Calculated properties

We ran r²SCAN+rVV10 with HSE06 band edges on a cubic InAs(110)/C-type Gd2O3(110) junction (remark: 4f levels left out) and found that its valence band offset Ev(InAs) − Ev(Gd2O3) is 2.28 eV and its conduction band offset Ec(InAs) − Ec(Gd2O3) is -2.82 eV.
When I222 Ag2BaSnSe4(001) on F-43m BN(110) is calculated with r²SCAN+rVV10 with HSE06 band edges, the valence band offset Ev(Ag2BaSnSe4) − Ev(BN) is 2.22 eV and the conduction band offset Ec(Ag2BaSnSe4) − Ec(BN) is -2.70 eV.
We ran r²SCAN+rVV10 with HSE06 band edges on a rhombohedral CdCl2(0001)/monoclinic TiS3(10-1) junction and found that its valence band offset Ev(CdCl2) − Ev(TiS3) is -3.13 eV and its conduction band offset Ec(CdCl2) − Ec(TiS3) is 0.642 eV.
When a rhombohedral CrCl3(0001)/monoclinic MnPS3(001) junction is calculated with r²SCAN+rVV10 with HSE06 band edges, the valence band offset Ev(CrCl3) − Ev(MnPS3) is -1.70 eV and the conduction band offset Ec(CrCl3) − Ec(MnPS3) is -0.774 eV.
When a cubic SrF2(111)/orthorhombic Bi2S3(100) junction, fit 2 is calculated with r²SCAN+rVV10 with HSE06 band edges, the valence band offset Ev(SrF2) − Ev(Bi2S3) is -3.82 eV and the conduction band offset Ec(SrF2) − Ec(Bi2S3) is 3.62 eV.
When a B1 KF(100)/tetragonal AuI(001) junction is calculated with r²SCAN+rVV10 with HSE06 band edges, the valence band offset Ev(KF) − Ev(AuI) is -3.14 eV and the conduction band offset Ec(KF) − Ec(AuI) is 3.15 eV.
When a cubic SrO(100)/cubic Rb2TeCl6(111) junction, fit 2 is calculated with r²SCAN+rVV10 with HSE06 band edges, the valence band offset Ev(SrO) − Ev(Rb2TeCl6) is 1.51 eV and the conduction band offset Ec(SrO) − Ec(Rb2TeCl6) is 3.21 eV.
We ran r²SCAN+rVV10 with HSE06 band edges on a cubic GaP(110)/orthorhombic GdAlO3(001) junction (remark: 4f levels left out) and found that its valence band offset Ev(GaP) − Ev(GdAlO3) is 3.27 eV and its conduction band offset Ec(GaP) − Ec(GdAlO3) is -1.35 eV.
We ran r²SCAN+rVV10 with HSE06 band edges on a cubic BaTe(100)/cubic RbBr(100) junction and found that its valence band offset Ev(BaTe) − Ev(RbBr) is 2.66 eV and its conduction band offset Ec(BaTe) − Ec(RbBr) is -0.653 eV.
When a cubic PbF2(111)/monoclinic As2Te3(001) junction is calculated with r²SCAN+rVV10 with HSE06 band edges, the valence band offset Ev(PbF2) − Ev(As2Te3) is -2.57 eV and the conduction band offset Ec(PbF2) − Ec(As2Te3) is 2.20 eV.
We ran r²SCAN+rVV10 with HSE06 band edges on Pnma CaTiO3(001) on I-42d CuGaS2(110), fit 2 and found that its valence band offset Ev(CaTiO3) − Ev(CuGaS2) is -2.88 eV and its conduction band offset Ec(CaTiO3) − Ec(CuGaS2) is -1.14 eV.
When an orthorhombic CaTiO3(100)/tetragonal CuInS2(110) junction, fit 2 is calculated with r²SCAN+rVV10 with HSE06 band edges, the valence band offset Ev(CaTiO3) − Ev(CuInS2) is -2.98 eV and the conduction band offset Ec(CaTiO3) − Ec(CuInS2) is -0.241 eV.
We ran r²SCAN+rVV10 with HSE06 band edges on a cubic BN(110)/pyrochlore-type La2Zr2O7(110) junction and found that its valence band offset Ev(BN) − Ev(La2Zr2O7) is 0.592 eV and its conduction band offset Ec(BN) − Ec(La2Zr2O7) is 0.838 eV.
When a trigonal MgBr2(0001)/hexagonal perovskite Ba5Ta4O15(0001) junction is calculated with r²SCAN+rVV10 with HSE06 band edges, the valence band offset Ev(MgBr2) − Ev(Ba5Ta4O15) is -1.87 eV and the conduction band offset Ec(MgBr2) − Ec(Ba5Ta4O15) is -0.754 eV.
When a hexagonal ZnO(0001)B/trigonal SnS2(0001) junction, fit 2 is calculated with r²SCAN+rVV10 with HSE06 band edges, the valence band offset Ev(ZnO) − Ev(SnS2) is 0.957 eV and the conduction band offset Ec(ZnO) − Ec(SnS2) is 1.20 eV.
We ran r²SCAN+rVV10 with HSE06 band edges on a rhombohedral NaErS2(0001)/rhombohedral TlErS2(0001) junction (remark: 4f levels left out) and found that its valence band offset Ev(NaErS2) − Ev(TlErS2) is -1.17 eV and its conduction band offset Ec(NaErS2) − Ec(TlErS2) is 0.156 eV.
When a monoclinic HfO2(11-1)/tetragonal BaS3(100) junction is calculated with r²SCAN+rVV10 with HSE06 band edges, the valence band offset Ev(HfO2) − Ev(BaS3) is -2.36 eV and the conduction band offset Ec(HfO2) − Ec(BaS3) is 0.853 eV.
We ran r²SCAN+rVV10 with HSE06 band edges on an orthorhombic YAlO3(110)/rhombohedral CdCl2(0001) junction and found that its valence band offset Ev(YAlO3) − Ev(CdCl2) is 1.47 eV and its conduction band offset Ec(YAlO3) − Ec(CdCl2) is 3.96 eV.
When a cubic KMgF3(100)/cubic ZnSe(100) junction is calculated with r²SCAN+rVV10 with HSE06 band edges, the valence band offset Ev(KMgF3) − Ev(ZnSe) is -3.91 eV and the conduction band offset Ec(KMgF3) − Ec(ZnSe) is 3.55 eV.
We ran r²SCAN+rVV10 with HSE06 band edges on a rhombohedral Al2O3(0001)/trigonal PtS2(0001) junction and found that its valence band offset Ev(Al2O3) − Ev(PtS2) is -0.818 eV and its conduction band offset Ec(Al2O3) − Ec(PtS2) is 6.18 eV.
When F-43m CdSe(111)A on P3121 Se(10-10) is calculated with r²SCAN+rVV10 with HSE06 band edges, the valence band offset Ev(CdSe) − Ev(Se) is 0.253 eV and the conduction band offset Ec(CdSe) − Ec(Se) is 0.0687 eV.
When a rhombohedral AgScO2(01-12)/cubic SrTiO3(110) junction is calculated with r²SCAN+rVV10 with HSE06 band edges, the valence band offset Ev(AgScO2) − Ev(SrTiO3) is 0.909 eV and the conduction band offset Ec(AgScO2) − Ec(SrTiO3) is 1.10 eV.
When I4/mmm Ba2ZrO4(110) on P-4m2 CdZnTe2(100) [zincblende (110)] is calculated with r²SCAN+rVV10 with HSE06 band edges, the valence band offset Ev(Ba2ZrO4) − Ev(CdZnTe2) is -1.91 eV and the conduction band offset Ec(Ba2ZrO4) − Ec(CdZnTe2) is 1.17 eV.
When a trigonal MgBr2(0001)/rhombohedral IrF3(0001) junction is calculated with r²SCAN+rVV10 with HSE06 band edges, the valence band offset Ev(MgBr2) − Ev(IrF3) is -2.11 eV and the conduction band offset Ec(MgBr2) − Ec(IrF3) is 0.120 eV.
We ran r²SCAN+rVV10 with HSE06 band edges on a cubic CdS(110)/cubic CuI(110) junction and found that its valence band offset Ev(CdS) − Ev(CuI) is -1.18 eV and its conduction band offset Ec(CdS) − Ec(CuI) is -1.62 eV.
We ran r²SCAN+rVV10 with HSE06 band edges on a rhombohedral CdCl2(0001)/rhombohedral Sb2Te2Se(0001) junction and found that its valence band offset Ev(CdCl2) − Ev(Sb2Te2Se) is -4.08 eV and its conduction band offset Ec(CdCl2) − Ec(Sb2Te2Se) is 0.572 eV.
When Fm-3m CsF(100) on P-3m1 Ba5Nb4O15(0001) is calculated with r²SCAN+rVV10 with HSE06 band edges, the valence band offset Ev(CsF) − Ev(Ba5Nb4O15) is -1.53 eV and the conduction band offset Ec(CsF) − Ec(Ba5Nb4O15) is 1.71 eV.
When a hexagonal MoSe2(0001)/trigonal Ag2BaS2(0001) junction is calculated with r²SCAN+rVV10 with HSE06 band edges, the valence band offset Ev(MoSe2) − Ev(Ag2BaS2) is -0.0899 eV and the conduction band offset Ec(MoSe2) − Ec(Ag2BaS2) is -0.675 eV.
When Fd-3m Si(111) on Pbam Ca2SnO4(010) is calculated with r²SCAN+rVV10 with HSE06 band edges, the valence band offset Ev(Si) − Ev(Ca2SnO4) is 2.68 eV and the conduction band offset Ec(Si) − Ec(Ca2SnO4) is -0.682 eV.
When P42/mnm GeO2(100) on P42/mnm TiO2(110), fit 3 is calculated with r²SCAN+rVV10 with HSE06 band edges, the valence band offset Ev(GeO2) − Ev(TiO2) is -0.686 eV and the conduction band offset Ec(GeO2) − Ec(TiO2) is -0.311 eV.
We ran r²SCAN+rVV10 with HSE06 band edges on a cubic NaBr(100)/tetragonal AgInSe2(101) junction, fit 2 and found that its valence band offset Ev(NaBr) − Ev(AgInSe2) is -1.79 eV and its conduction band offset Ec(NaBr) − Ec(AgInSe2) is 2.67 eV.
We ran r²SCAN+rVV10 with HSE06 band edges on an orthorhombic perovskite YScO3(100)/cubic SrTiO3(110) junction and found that its valence band offset Ev(YScO3) − Ev(SrTiO3) is -0.236 eV and its conduction band offset Ec(YScO3) − Ec(SrTiO3) is 2.73 eV.